Computed values

formula  case  method  remark  result
a-HfO2 slab with 6.7 surface OH per nm²  reaction O-H* + Hf(NMe2)4 → O-Hf(NMe2)3* + HNMe2 (Hf(NMe2)4 = tetrakis(dimethylamido)hafnium) at a full inhibitor layer of p-toluidine (bound by toluidine + OH* → C7H8N* + H2O; 4.2 per nm²), surface cell area 1.19 nm²  rev-vdW-DF2//r²SCAN+rVV10  not checked against measurements; from a constrained structure, not a true saddle; one patch of a glass that a learned potential made  apparent activation energy relative to the separated reactants 5.48 eV; activation barrier from the adsorbed state 6.07 eV; change in transition-state energy on inhibition, inhibited minus uninhibited, most favourable site on each surface 7.15 eV
bare Ru(0001)  reaction Ru(EtCp)2 → C14H17Ru* + H* (by C-H scission; Ru(EtCp)2 = bis(ethylcyclopentadienyl)ruthenium) at a full inhibitor layer of acetone (bound by acetone → C3H5O* + ½ H2; 4.4 per nm²), less one molecule per cell,, 1.57 nm² cell, gas at 10 Pa  transition-state theory on optB88-vdW//r²SCAN+rVV10  not checked against measurements; an unconfirmed saddle; the inhibitors move aside, over an unknown barrier; with estimated vibrations  Arrhenius activation energy for reaction from the adsorbed state (250 °C) 0.70 eV; log10 of the rate constant from the adsorbed state in s⁻¹ at 250 °C 6.1; decadic logarithm of the reverse reaction rate constant, k in s⁻¹, at 250 °C 9.7; log10 of the reaction probability per impingement at T = 250 °C -0.3
methylated amorphous SiO2 with 2.8 × 10¹⁴ Si-CH3/cm² and 1.4 × 10¹⁴ OH/cm² (SiOCH model)  reaction O-H* + Ru(EtCp)(dmpd) → O-Ru(EtCp)* + Hdmpd (Ru(EtCp)(dmpd) = (2,4-dimethylpentadienyl)(ethylcyclopentadienyl)ruthenium) at a full inhibitor layer of butylphosphonic acid (bound by BuPO3H2 + OH* → PC4H10O3* + H2O; 0.7 per nm²), lateral cell area 1.45 nm², under 10 Pa of gas  transition-state theory on ωB97M-V//r²SCAN+rVV10  not checked against measurements; from a constrained structure, not a true saddle; one patch of a glass that a learned potential made; the slab may have a lower form; the top may be a constrained point on the way into the layer; with estimated vibrations  log10 of the net rate per site in s⁻¹ at 150 °C, ignoring competing reactions -16.5; log10 of the net rate per site in s⁻¹ at 250 °C, ignoring competing reactions -13.6; log10 of the net rate per site in s⁻¹ at 350 °C, ignoring competing reactions -11.6
W(110) (clean surface)  reaction [C4H9S]* + HfCp(NMe2)3 → NMe2* + [C4H9S]Hf(C5H5)(NMe2)2 (HfCp(NMe2)3 = (cyclopentadienyl)tris(dimethylamido)hafnium) at a full inhibitor layer of butanethiol (bound by BuSH → C4H9S* + ½ H2; 6.1 per nm²), less one molecule per cell,, lateral cell area 1.48 nm², under 10 Pa of gas  transition-state theory on rev-vdW-DF2//r²SCAN+rVV10  not checked against measurements; from a constrained structure, not a true saddle; the final products' energy is unknown; the reference layer relaxed to a lower form; with estimated vibrations  log10 of the net rate per site in s⁻¹ at 150 °C, ignoring competing reactions -95.8; log10 of the net rate per site in s⁻¹ at 250 °C, ignoring competing reactions -78.8; log10 of the net rate per site in s⁻¹ at 350 °C, ignoring competing reactions -67.3
Cu(111) (clean surface)  bis(cyclopentadienyl)nickel adsorbed on a full inhibitor layer of aniline (bound by aniline → C6H6N* + ½ H2; 5.4 per nm²), less one molecule per cell,, surface cell area 1.48 nm²  transition-state theory on rev-vdW-DF2//r²SCAN+rVV10  not checked against measurements; with estimated vibrations  molecular desorption activation energy from the local Arrhenius slope at 250 °C 0.41 eV; 150 °C rate constant for desorption as the intact molecule, as log10(k/s⁻¹) 11.8; 250 °C rate constant for desorption as the intact molecule, as log10(k/s⁻¹) 12.8
clean TiN(100) surface  reaction RuCpEt(CO)2 → Ru(C5H5)(CO)2* + Et* (RuCpEt(CO)2 = dicarbonyl(cyclopentadienyl)(ethyl)ruthenium) at a full inhibitor layer of acetylacetone (enol) (bound by Hacac → C5H7O2* + ½ H2; 3.4 per nm²), lateral cell area 1.78 nm², under 10 Pa of gas  transition-state theory on optB88-vdW//r²SCAN+rVV10  not checked against measurements; from a constrained structure, not a true saddle; its electronic state is in doubt; the final products' energy is unknown; with estimated vibrations  log10 of the net rate per site in s⁻¹ at 150 °C, ignoring competing reactions -53.0; log10 of the net rate per site in s⁻¹ at 250 °C, ignoring competing reactions -42.9; log10 of the net rate per site in s⁻¹ at 350 °C, ignoring competing reactions -36.1